Simulation summary

* ordered Ga0.5Al0.5Sb in Cm, monoclinic: PET-MAD-S 1.6 (machine-learned potential) (remark: doubtful: the cell is unstable against strain in DFT) polycrystalline shear modulus in the Voigt-Reuss-Hill approximation 21.09 GPa, aggregate Young's modulus Y (VRH) 51.72 GPa, Poisson's ratio (Voigt–Reuss–Hill average) 0.226, polycrystalline P-wave velocity 3.189 km s⁻¹, transverse elastic wave velocity in the polycrystal 1.897 km s⁻¹, elastic-constant Debye temperature TD 216.5 K
* LaNi2Ge2 in I4/mmm: LDA density of electronic states g(E) within roughly 0.2 eV on either side of the Fermi level 0.781 states/eV per atom
* ZrMoS4 in P-6m2, hexagonal, neutral Mo on the S site (MoS) (next to 3 Mo), 24 atoms/cell: PBE (remark: doubtful: the average over energy may be far from the value at the Fermi level itself, and can even change the other way) density of electronic states g(E) within roughly 0.4 eV on either side of the Fermi level 0.495 states/eV per atom
* MgZn3 in P63/mmc: PW91 density of electronic states g(E) within roughly 0.4 eV on either side of the Fermi level 0.270 states/eV per atom
* molybdenum sulfide selenide (MoSeS), 2D form: PBE (remark: doubtful: it includes the strain energy of another functional's geometry) formation energy per atom -0.77 eV per atom
* ordered AlP0.5Sb0.5 in R3m, rhombohedral, (11-20) facet, 8.2 Å slab: r2SCAN ionization potential 5.37 eV
* AgCu2Sn in Pmn21: PBEsol length of lattice vector a 4.425 Å, b-axis length 5.035 Å, c 5.505 Å, density 9.575 g/cm3, average nearest-neighbor distance 2.698 Å, minimum nearest-neighbour distance 2.675 Å
* Ta2ReMoS8 in Cm: LDA (remark: doubtful) density of electronic states g(E) within roughly 0.4 eV on either side of the Fermi level 0.240 states/eV per atom
* lanthanum dicarbide (LaC2), film, in (001) orientation,, about 13 Å thick, with boron in place of the outermost carbon: PBE workfunction 5.55 eV
* MgGe3O4, 2D form: r2SCAN average nearest-neighbor distance 1.995 Å, distance between the outermost atomic planes 1.992 Å, length of lattice vector a 5.161 Å, average nearest-neighbor distance around Ge (CN = 4) 2.068 Å
* TaFe in Pm-3m, cubic: PBE volume 14.4 Å³/atom
* CuTaS3 in Pnma, orthorhombic, (001) facet, 5.8 Å slab: SevenNet-0 (machine-learned potential) surface energy σ 0.15 J/m^2
* HgReO3 in Pm-3m, Ga substituting for Re, 1 in 8: PBE (remark: doubtful) ΔE_sub -0.71 eV
* TaNbO5 in Pm, neutral H interstitial, 28-atom cell: PBE largest host-atom relaxation distance 0.036 Å
* InAlO3 in R32: MACE-MPA-0 (machine-learned potential) volume 10.8 Å³/atom
* Pd6Si2Ge in P3: PBEsol density of electronic states g(E) within roughly 0.4 eV on either side of the Fermi level 0.210 states/eV per atom